First-principles data

InAg2BS4 [#82] was studied in DFT (r2SCAN), where its shear modulus of elasticity equals 18 GPa and its tensile modulus equals 49 GPa.
Pd3Ge [#140] was studied in r2SCAN+rVV10, where its shear modulus of elasticity equals 52 GPa and its tensile modulus equals 142 GPa.
Ga5RuMn4 [#83] was studied in DFT (r2SCAN), where its shear modulus of elasticity equals 61 GPa and its tensile modulus equals 154 GPa.
Pb2K6O5 [#2] was studied in DFT (r2SCAN), where its shear modulus of elasticity equals 14 GPa and its tensile modulus equals 36 GPa.
double perovskite UZnSr2O6 was studied in DFT (r2SCAN), where its shear modulus of elasticity equals 46 GPa and its tensile modulus equals 122 GPa.
Within r2SCAN+U, Ta2Ni2Mg2O9 [#165] is found to have a shear modulus of elasticity of 83 GPa and a tensile modulus of 215 GPa.
Within DFT (r2SCAN), BaPtB2O6 [#148] is found to have a shear modulus of elasticity of 40 GPa and a tensile modulus of 108 GPa.
Al4Ag3 [#166] was studied in DFT (r2SCAN), where its shear modulus of elasticity equals 40 GPa and its tensile modulus equals 105 GPa.
NbHf4C4 [#87] was studied in DFT (r2SCAN), where its shear modulus of elasticity equals 142 GPa and its tensile modulus equals 348 GPa.
AlFe8Nb3 [#156] was studied in DFT (r2SCAN), where its shear modulus of elasticity equals 87 GPa and its tensile modulus equals 220 GPa.
BiY3S6 [#11] was studied in DFT (r2SCAN), where its shear modulus of elasticity equals 38 GPa and its tensile modulus equals 97 GPa.
VTi5C3 [#12] was studied in DFT (r2SCAN), where its shear modulus of elasticity equals 120 GPa and its tensile modulus equals 301 GPa.
AlMgH5 [#20] was studied in r2SCAN+rVV10, where its shear modulus of elasticity equals 38 GPa and its tensile modulus equals 92 GPa.
Ga4SrLi [#187] was studied in DFT (r2SCAN), where its shear modulus of elasticity equals 28 GPa and its tensile modulus equals 71 GPa.
Within DFT (r2SCAN), ordered AgInTe1.5Se0.5 [#5] is found to have a shear modulus of elasticity of 14 GPa and a tensile modulus of 38 GPa.
Within DFT (r2SCAN), W5Ta2 [#166] is found to have a shear modulus of elasticity of 125 GPa and a tensile modulus of 328 GPa.
GaPd14Si [#123] was studied in DFT (r2SCAN), where its shear modulus of elasticity equals 32 GPa and its tensile modulus equals 92 GPa.
RhFe3 [#225] was studied in DFT (r2SCAN), where its shear modulus of elasticity equals 87 GPa and its tensile modulus equals 229 GPa.
AlZn2NaS4 [#31] was studied in r2SCAN+rVV10, where its shear modulus of elasticity equals 22 GPa and its tensile modulus equals 59 GPa.
Within DFT (r2SCAN), Ca3Al2Si3O12 [Ia-3d] is found to have a shear modulus of elasticity of 109 GPa and a tensile modulus of 269 GPa. As measured, it has a shear modulus of 106.9 GPa (grossular garnet, 300 K, isotropic average).
Within DFT (r2SCAN), SnZrSm [#129] is found to have a shear modulus of elasticity of 38 GPa and a tensile modulus of 97 GPa.
Within DFT (r2SCAN), Ga2Ta4C [#12] is found to have a shear modulus of elasticity of 106 GPa and a tensile modulus of 270 GPa.
Within DFT (r2SCAN), HfCuSi [Pnma] is found to have a shear modulus of elasticity of 95 GPa and a tensile modulus of 239 GPa.
Within DFT (r2SCAN), ordered TiSn0.5Si1.5 [#59] is found to have a shear modulus of elasticity of 76 GPa and a tensile modulus of 186 GPa.